Calculated properties

[LDA] intermetallic Cu3Sn (P6_3/mmc), (0001) facet, 8.4 Å film: mean distance to the nearest neighbour = 2.568 Å, distance between the film's outermost nuclei = 6.599 Å, shortest distance between two atoms = 2.529 Å
[PBEsol] cobalt nickel silicide Co2NiSi6 (P-3m1), (11-20) facet, 7.5 Å film: mean distance to the nearest neighbour = 2.292 Å, distance between the film's outermost nuclei = 5.782 Å, shortest distance between two atoms = 2.258 Å
[PBE] In, (001) film, about 7 Å thick, with Ni for the outermost In: mean distance to the nearest neighbour = 2.440 Å, height between the outermost atoms = 2.333 Å, distance from a replaced site to the nearest atom of the rest of the film = 2.654 Å
[PBE] Ta3CN2 (Ama2), (010) surface, 4.5 Å film: mean distance to the nearest neighbour = 2.010 Å, distance between the film's outermost nuclei = 3.538 Å, shortest distance between two atoms = 1.995 Å
[PBE] C14 Laves phase Re2Y, (10-10) facet, 14.1 Å film: mean distance to the nearest neighbour = 2.747 Å, distance between the film's outermost nuclei = 12.71 Å, shortest distance between two atoms = 2.484 Å
[PBEsol] beta-mercuric sulfide (F-43m), (110) facet, 10.4 Å film: mean distance to the nearest neighbour = 2.499 Å, distance between the film's outermost nuclei = 8.649 Å, shortest distance between two atoms = 2.468 Å
[PBE] rock salt titanium mononitride, (110) facet, 7.5 Å film: mean distance to the nearest neighbour = 2.027 Å, distance between the film's outermost nuclei = 5.936 Å, shortest distance between two atoms = 1.983 Å
[PBEsol] 2H-aluminium phosphide, (11-20) facet, 5.8 Å film: mean distance to the nearest neighbour = 2.331 Å, distance between the film's outermost nuclei = 4.213 Å, shortest distance between two atoms = 2.305 Å
[PBEsol] digold trioxide (Au2O3) (Fdd2), (010) facet, 9.6 Å film: mean distance to the nearest neighbour = 1.969 Å, distance between the film's outermost nuclei = 8.393 Å, shortest distance between two atoms = 1.942 Å
[PBEsol] Ba3Sr (Fm-3m), (110) surface, 13.7 Å film: mean distance to the nearest neighbour = 4.112 Å, distance between the film's outermost nuclei = 10.25 Å, shortest distance between two atoms = 4.063 Å
[PBEsol] indium gallium sulfide In2GaS3, free-standing 2D crystal: mean distance to the nearest neighbour = 2.386 Å, height between the outermost atoms = 4.983 Å, lattice constant a = 6.486 Å, mean distance from In to its 4 nearest neighbours = 2.565 Å, mean distance from Ga to its 4 nearest neighbours = 2.395 Å
[PBE] HfTiSi4 (Amm2), (010) surface, 5.4 Å film: mean distance to the nearest neighbour = 2.519 Å, distance between the film's outermost nuclei = 3.890 Å, shortest distance between two atoms = 2.370 Å
[PBE] ordered Hf0.5Zr0.5O2 (P2_1), (001) facet, 10.6 Å film (remark: doubtful: the cells may differ in a second way, such as a distortion that only some of them made, so their differences needn't come from the stated change): mean distance to the nearest neighbour = 2.019 Å, distance between the film's outermost nuclei = 10.12 Å
[PBE] ordered Sc0.8Al0.2N (I4/mmm), (110) facet, 4.5 Å film: mean distance to the nearest neighbour = 2.079 Å, distance between the film's outermost nuclei = 2.215 Å, shortest distance between two atoms = 1.951 Å
[PBEsol] intermetallic MnAu4 (I4/m), (110) facet, 9.1 Å film: mean distance to the nearest neighbour = 2.741 Å, distance between the film's outermost nuclei = 7.890 Å, shortest distance between two atoms = 2.690 Å
[PBEsol] LiAuSn2 (P-3m1), (10-10) surface, 11.3 Å film: mean distance to the nearest neighbour = 2.667 Å, distance between the film's outermost nuclei = 9.042 Å, shortest distance between two atoms = 2.606 Å
[r2SCAN] CN2Nb2V (I4/mmm), (110) facet, 6.5 Å film: mean distance to the nearest neighbour = 2.071 Å, distance between the film's outermost nuclei = 4.470 Å, shortest distance between two atoms = 1.939 Å
[PBE] ordered Al0.5Ga0.5As (P-4m2), (100) facet, 18.3 Å film: mean distance to the nearest neighbour = 2.478 Å, distance between the film's outermost nuclei = 16.77 Å, shortest distance between two atoms = 2.446 Å
[LDA] aluminum arsenide (AlAs), (10-10) slab, about 14 Å thick, with Sb for the outermost As: mean distance to the nearest neighbour = 2.449 Å, height between the outermost atoms = 12.60 Å, distance from a replaced site to the nearest atom of the rest of the film = 2.537 Å
[PBE] intermetallic Pt2CdSn (P-6m2), (11-20) facet, 6.2 Å film: mean distance to the nearest neighbour = 2.711 Å, distance between the film's outermost nuclei = 4.113 Å, shortest distance between two atoms = 2.685 Å
[PBEsol] indium aluminum gallium selenide In4AlGaSe6, free-standing 2D crystal: mean distance to the nearest neighbour = 2.534 Å, height between the outermost atoms = 5.381 Å, lattice constant a = 3.897 Å, lattice constant b = 20.30 Å, mean distance from Ga to its 4 nearest neighbours = 2.502 Å, mean distance from Al to its 4 nearest neighbours = 2.501 Å
[LDA] ordered AlP0.8As0.2 (R3m), (11-20) facet, 5.8 Å film: mean distance to the nearest neighbour = 2.340 Å, distance between the film's outermost nuclei = 4.485 Å, shortest distance between two atoms = 2.310 Å
[PBE] gallium aluminum oxide GaAlO3 (R-3), (0001) facet, 17.9 Å film: mean distance to the nearest neighbour = 1.886 Å, distance between the film's outermost nuclei = 15.93 Å, shortest distance between two atoms = 1.793 Å
[PBEsol] cesium monoxide (Cs2O) (Pnnm), (001) facet, 10.5 Å film: mean distance to the nearest neighbour = 2.772 Å, distance between the film's outermost nuclei = 8.747 Å, shortest distance between two atoms = 2.682 Å